{"formula": "As2 Ca1 O8 Sn1", "sg": "C2/m, no. 12", "case": "neutral arsenic monovacancy, 48 atoms per supercell", "xc": "r²SCAN+rVV10", "total spin magnetic moment of the cell [μB]": 1, "maximum spin magnetic moment on a single atom [μB]": 0.376}
{"formula": "Cd5ZnSTe5", "sg": "P3m1", "case": "In substituting for Cd (site 4 of 5), 1 in 15", "xc": "DFT (PBEsol)", "remark": "doubtful: the moment doesn't fit the electron count, so bands are partly filled on this k-mesh", "total spin magnetic moment of the cell [μB]": 0.778, "maximum spin magnetic moment on a single atom [μB]": 0.180}
{"formula": "wolframite-type ScNbO4", "case": "substitutional tantalum impurity at the scandium site, 1-in-4 replacement", "xc": "LMBJ", "total spin magnetic moment of the cell [μB]": 2, "maximum spin magnetic moment on a single atom [μB]": 0.817}
{"formula": "Li3 Nb1 O4", "sg": "P2/c, no. 13", "case": "substitutional lead impurity at the lithium site (site 2 of 3), 1-in-12 replacement", "xc": "TM", "total spin magnetic moment of the cell [μB]": 1, "maximum spin magnetic moment on a single atom [μB]": 0.646}
{"formula": "S3 Se7 Sn4 V1", "sg": "P3m1, no. 156", "case": "substitutional bismuth impurity at the tin site (site 2 of 4), 1-in-12 replacement", "xc": "HSE06+D3(BJ)", "remark": "doubtful: the cells may differ in a second way, such as a distortion that only some of them made, so their differences needn't come from the stated change", "total spin magnetic moment of the cell [μB]": 4.116}
{"formula": "Ba2 La1 O6 Ta1", "sg": "C2/m, no. 12", "case": "substitutional arsenic impurity at the oxygen site (4-fold site), 1-in-24 replacement", "xc": "r²SCAN+rVV10", "total spin magnetic moment of the cell [μB]": 1, "maximum spin magnetic moment on a single atom [μB]": 0.413}
{"formula": "Bi1 Co2 Ga1 Nb2", "sg": "I-42d, no. 122", "case": "neutral niobium monovacancy, 24 atoms per supercell", "xc": "r2SCAN meta-GGA", "remark": "doubtful", "total spin magnetic moment of the cell [μB]": 0.333, "maximum spin magnetic moment on a single atom [μB]": 0.926}
{"formula": "Ca6SnO8", "sg": "Fm-3m", "case": "Ga substituting for Sn, 1 in 4", "xc": "SCAN+rVV10", "total spin magnetic moment of the cell [μB]": 1, "maximum spin magnetic moment on a single atom [μB]": 0.128}
{"formula": "MgIn2Se4", "sg": "P-42m", "case": "As substituting for Se, 1 in 16", "xc": "DFT (PBEsol)", "total spin magnetic moment of the cell [μB]": 1, "maximum spin magnetic moment on a single atom [μB]": 0.416}
{"formula": "Cl8 I3 Sb1", "sg": "P-1, no. 2", "case": "substitutional selenium impurity at the iodine site (next to 2 I), Se doping level: 11.1%", "xc": "DFT-LDA", "total spin magnetic moment of the cell [μB]": 1, "maximum spin magnetic moment on a single atom [μB]": 0.216}
{"formula": "RbLaS2", "sg": "R-3m", "case": "neutral Rb vacancy, 28-atom cell", "xc": "DFT-LDA", "remark": "doubtful", "total spin magnetic moment of the cell [μB]": 0.499, "maximum spin magnetic moment on a single atom [μB]": 0.032}
{"formula": "Cr2 Ge1 O6 Zn1", "sg": "R3, no. 146", "case": "substitutional gallium impurity at the germanium site, 1-in-4 replacement", "xc": "r²SCAN+rVV10", "total spin magnetic moment of the cell [μB]": 23, "maximum spin magnetic moment on a single atom [μB]": 2.542}
{"formula": "AgFeF4", "sg": "Cmcm", "case": "Sn substituting for Fe, 1 in 6", "xc": "r²SCAN+rVV10", "remark": "not the ground state", "total spin magnetic moment of the cell [μB]": 24, "maximum spin magnetic moment on a single atom [μB]": 4.065}
{"formula": "Au2 Ba5 O8", "sg": "I4/mmm, no. 139", "case": "neutral oxygen interstitial, 30 atoms per supercell", "xc": "optB88-vdW", "remark": "doubtful: the moment doesn't fit the electron count, so bands are partly filled on this k-mesh", "total spin magnetic moment of the cell [μB]": 1.798, "maximum spin magnetic moment on a single atom [μB]": 0.713}
{"formula": "Ca1 F2", "sg": "Fm-3m, no. 225", "case": "substitutional oxygen impurity at the fluorine site, O doping level: 3.12%", "xc": "r²SCAN+D4", "total spin magnetic moment of the cell [μB]": 1, "maximum spin magnetic moment on a single atom [μB]": 0.870}
{"formula": "Ga2B3P5", "sg": "Imm2", "case": "Si substituting for P (next to 1 B), 1 in 15", "xc": "HSE06 hybrid DFT", "remark": "doubtful", "total spin magnetic moment of the cell [μB]": 0.000, "maximum spin magnetic moment on a single atom [μB]": 0.000}
{"formula": "hexagonal GeSb4Te7", "case": "substitutional tantalum impurity at the antimony site (site 2 of 2), 1-in-12 replacement", "xc": "rVV10", "remark": "doubtful: the moment doesn't fit the electron count, so bands are partly filled on this k-mesh", "total spin magnetic moment of the cell [μB]": 1.778, "maximum spin magnetic moment on a single atom [μB]": 0.983}
{"formula": "Fe3Ni20B6", "sg": "Fm-3m", "case": "neutral B-on-Ni antisite (12-fold site), 29-atom cell", "xc": "HSE06 hybrid DFT", "total spin magnetic moment of the cell [μB]": 20.74, "maximum spin magnetic moment on a single atom [μB]": 3.696}
{"formula": "WMo3S4Te4", "sg": "Pmm2", "case": "neutral Mo-on-Te antisite (next to 3 Mo), 24-atom cell", "xc": "r2SCAN meta-GGA", "total spin magnetic moment of the cell [μB]": 2, "maximum spin magnetic moment on a single atom [μB]": 1.746}
{"formula": "C2 Cl1 Cs1 N2 Ni1", "sg": "I4/mmm, no. 139", "case": "substitutional copper impurity at the nickel site (next to 4 C), 1-in-4 replacement", "xc": "PBEsol+SOC", "remark": "doubtful: the run may have ended in a false, metastable or unconverged electronic or spin state", "total spin magnetic moment of the cell [μB]": 2.997, "maximum spin magnetic moment on a single atom [μB]": 1.408, "magnitude of the largest atomic orbital magnetic moment [μB]": 0.117}
{"formula": "Al2 As7 Ga6 Sb1", "sg": "Pmm2, no. 25", "case": "neutral aluminum monovacancy, 32 atoms per supercell", "xc": "DFT-LDA", "remark": "doubtful: the moment doesn't fit the electron count, so bands are partly filled on this k-mesh", "total spin magnetic moment of the cell [μB]": 0.718, "maximum spin magnetic moment on a single atom [μB]": 0.056}
{"formula": "Al1 B2 N3", "sg": "Pm, no. 6", "case": "neutral nitrogen interstitial, 48 atoms per supercell", "xc": "r2SCAN meta-GGA", "total spin magnetic moment of the cell [μB]": 1, "maximum spin magnetic moment on a single atom [μB]": 0.416}
{"formula": "Ca2 Mg1 S3", "sg": "P-3m1, no. 164", "case": "substitutional antimony impurity at the magnesium site, 1-in-4 replacement", "xc": "N12", "remark": "doubtful: the moment doesn't fit the electron count, so bands are partly filled on this k-mesh", "total spin magnetic moment of the cell [μB]": 0.716, "maximum spin magnetic moment on a single atom [μB]": 0.122}
{"formula": "wurtzite-stannite Cu2CdSiS4", "case": "substitutional arsenic impurity at the sulfur site (site 1 of 3), 1-in-16 replacement", "xc": "DFT (PBEsol)", "remark": "doubtful: the moment doesn't fit the electron count, so bands are partly filled on this k-mesh", "total spin magnetic moment of the cell [μB]": 0.777, "maximum spin magnetic moment on a single atom [μB]": 0.115}